When triclinic KFeH4P4O14 (P-1, #2) is calculated with r²SCAN+U+rVV10, the E_f is -2.07 eV/atom.